{"formula": "Ge4Se3S", "sg": "P-1", "case": "F on S's site", "xc": "HSE06 hybrid DFT", "(+1/-1) defect level above the top of the valence band [eV]": 1.09, "(+1/-1) defect level below the bottom of the conduction band [eV]": 0.38}
{"formula": "Al2O3", "sg": "Pna21", "case": "O vacancy, site 4a at 0.02 0.17 0.14", "xc": "DD-RSH-CAM", "(+2/+1) defect level above the top of the valence band [eV]": 4.56, "(+2/+1) defect level below the bottom of the conduction band [eV]": 4.52, "(+1/0) defect level above the top of the valence band [eV]": 4.72, "(+1/0) defect level below the bottom of the conduction band [eV]": 4.36, "(0/-1) defect level above the top of the valence band [eV]": 8.06, "(0/-1) defect level below the bottom of the conduction band [eV]": 1.02}
{"formula": "alpha-CaF2", "case": "lanthanum at the calcium position next to lanthanum at the calcium position (La_{Ca}–La_{Ca})", "xc": "PBE0", "remark": "the host may rearrange around La_Ca–La_Ca(-1); the host may rearrange around La_Ca–La_Ca(-2)", "(-1/-2) defect level above the top of the valence band [eV]": 9.80}
{"formula": "InAsS4", "sg": "I-4", "case": "arsenic monovacancy (V_{As})", "xc": "r²SCAN+rVV10 with HSE06 band edges", "remark": "further charges may be stable", "(+1/-1) defect level above the top of the valence band [eV]": 1.55, "(+1/-1) defect level below the bottom of the conduction band [eV]": 1.39}
{"formula": "BiIrS", "sg": "P213", "case": "Cl on S's site", "xc": "HSE06 hybrid DFT", "remark": "further charges may be stable", "(+1/0) defect level above the top of the valence band [eV]": 1.39, "(+1/0) defect level below the bottom of the conduction band [eV]": 0.01}
{"formula": "Sr3Te2S", "sg": "I4/mmm", "case": "hydrogen interstitial defect (H_{i})", "xc": "DD-RSH-CAM", "(+1/-1) defect level above the top of the valence band [eV]": 1.81, "(+1/-1) defect level below the bottom of the conduction band [eV]": 1.22}
{"formula": "ordered Ga0.125Al0.875N", "sg": "Cm", "case": "silicon at the aluminum position (Si_{Al}), on the 4b lattice site at 0.25, 0.25, 0.5", "xc": "HSE06 hybrid DFT", "remark": "further charges may be stable", "(+1/0) defect level above the top of the valence band [eV]": 5.17, "(+1/0) defect level below the bottom of the conduction band [eV]": 0.06}
{"formula": "molybdenite (MoS2)", "sg": "P63/mmc", "case": "fluorine at the sulfur position next to a sulfur monovacancy (F_{S}–V_{S})", "xc": "r2SCAN meta-GGA", "(0/-1) defect level above the top of the valence band [eV]": 0.75}
{"formula": "BaTa2O6 (barium tantalum oxide)", "sg": "P-31m", "case": "carbon at the oxygen position (C_{O})", "xc": "r²SCAN with HSE06 band edges", "remark": "further charges may be stable", "(-1/-2) defect level above the top of the valence band [eV]": 3.20, "(-1/-2) defect level below the bottom of the conduction band [eV]": 2.73}
{"formula": "γ-Ca2SiO4", "sg": "Pnma", "case": "aluminum at the silicon position (Al_{Si})", "xc": "r²SCAN with HSE06 band edges", "remark": "further charges may be stable", "(0/-1) defect level above the top of the valence band [eV]": 1.87, "(0/-1) defect level below the bottom of the conduction band [eV]": 4.06}
{"formula": "LiTa3O8 (lithium tantalum oxide)", "sg": "C2/c", "case": "nitrogen at the oxygen position (N_{O}), 8f site, fractional coordinates 0.12, 0.2, 0.6", "xc": "r²SCAN with HSE06 band edges", "(+3/+2) defect level above the top of the valence band [eV]": 1.55, "(+3/+2) defect level below the bottom of the conduction band [eV]": 3.39}
{"formula": "CdInPS", "sg": "R3m", "case": "manganese at the indium position (Mn_{In})", "xc": "r²SCAN+rVV10 with HSE06 band edges", "remark": "further charges may be stable", "(0/-1) defect level above the top of the valence band [eV]": 0.70, "(0/-1) defect level below the bottom of the conduction band [eV]": 0.88}
{"formula": "Ba3MgTa2O9 (barium magnesium tantalum oxide)", "sg": "P-3m1", "case": "magnesium on the barium site (Mg_{Ba}), Wyckoff position 1a (0, 0, 0)", "xc": "r²SCAN with HSE06 band edges", "(+1/0) defect level above the top of the valence band [eV]": 0.75, "(+1/0) defect level below the bottom of the conduction band [eV]": 4.11}
{"formula": "MgZn7O8", "sg": "Cm", "case": "O vacancy, site 2a at 0.28 0 0.67", "xc": "DD-RSH-CAM", "remark": "further charges may be stable", "(+2/0) defect level above the top of the valence band [eV]": 2.95, "(+2/0) defect level below the bottom of the conduction band [eV]": 1.42}
{"formula": "wolframite-type ScTaO4", "case": "tantalum self-interstitial (Ta_{i})", "xc": "HSE06 hybrid DFT", "remark": "further charges may be stable", "(+1/0) defect level above the top of the valence band [eV]": 4.63, "(+1/0) defect level below the bottom of the conduction band [eV]": 1.20, "(0/-1) defect level above the top of the valence band [eV]": 4.80, "(0/-1) defect level below the bottom of the conduction band [eV]": 1.02, "(-1/-2) defect level above the top of the valence band [eV]": 5.27, "(-1/-2) defect level below the bottom of the conduction band [eV]": 0.56}
{"formula": "BiMg2O2(PO4)", "sg": "Pnma", "case": "oxygen self-interstitial (O_{i})", "xc": "r²SCAN with HSE06 band edges", "remark": "further charges may be stable", "(+1/0) defect level above the top of the valence band [eV]": 1.04, "(+1/0) defect level below the bottom of the conduction band [eV]": 4.04, "(0/-2) defect level above the top of the valence band [eV]": 2.54, "(0/-2) defect level below the bottom of the conduction band [eV]": 2.54}
{"formula": "α-quartz SiO2", "sg": "P3221", "case": "Mg on Si's site next to interstitial Na", "xc": "r2SCAN meta-GGA", "(0/-1) defect level above the top of the valence band [eV]": 1.49}
{"formula": "Li8N2Se", "sg": "I41md", "case": "lithium self-interstitial (Li_{i})", "xc": "r²SCAN with HSE06 band edges", "(+1/0) defect level above the top of the valence band [eV]": 2.99, "(+1/0) defect level below the bottom of the conduction band [eV]": 0.01}
{"formula": "ordered Ga0.25Al1.75O3", "sg": "R-3", "case": "oxygen monovacancy (V_{O}), 18f site, fractional coordinates 0.0, 0.16, 0.25", "xc": "r²SCAN with HSE06 band edges", "remark": "further charges may be stable", "(+2/+1) defect level above the top of the valence band [eV]": 3.44, "(+2/+1) defect level below the bottom of the conduction band [eV]": 3.96, "(+1/0) defect level above the top of the valence band [eV]": 4.00, "(+1/0) defect level below the bottom of the conduction band [eV]": 3.40, "(0/-1) defect level above the top of the valence band [eV]": 7.19, "(0/-1) defect level below the bottom of the conduction band [eV]": 0.21}
{"formula": "InGeSe", "sg": "R-3m", "case": "selenium monovacancy (V_{Se})", "xc": "r²SCAN+rVV10 with HSE06 band edges", "(0/-1) defect level above the top of the valence band [eV]": 0.73, "(0/-1) defect level below the bottom of the conduction band [eV]": 0.02}
{"formula": "ordered GaSb0.125As0.875", "sg": "F-43m", "case": "antimony self-interstitial (Sb_{i})", "xc": "HSE06 hybrid DFT", "(+1/0) defect level above the top of the valence band [eV]": 0.14, "(+1/0) defect level below the bottom of the conduction band [eV]": 0.77}
{"formula": "half-Heusler VRuSb", "case": "hydrogen interstitial defect (H_{i})", "xc": "r²SCAN with HSE06 band edges", "remark": "further charges may be stable", "(+1/-1) defect level above the top of the valence band [eV]": 1.09, "(+1/-1) defect level below the bottom of the conduction band [eV]": 0.07}
{"formula": "ordered Hg0.5Zn0.5S", "sg": "P-4m2", "case": "sulfur on the zinc site (S_{Zn})", "xc": "r²SCAN with HSE06 band edges", "(+2/+1) defect level above the top of the valence band [eV]": 0.16, "(+2/+1) defect level below the bottom of the conduction band [eV]": 1.37, "(+1/0) defect level above the top of the valence band [eV]": 0.64, "(+1/0) defect level below the bottom of the conduction band [eV]": 0.90, "(0/-1) defect level above the top of the valence band [eV]": 1.43, "(0/-1) defect level below the bottom of the conduction band [eV]": 0.11}
{"formula": "Ag2In2Se3S", "sg": "C2", "case": "fluorine at the selenium position (F_{Se}), Wyckoff position 2a (0, 0.76, 0)", "xc": "HSE06 hybrid DFT", "(+1/0) defect level above the top of the valence band [eV]": 1.15, "(+1/0) defect level below the bottom of the conduction band [eV]": 0.01}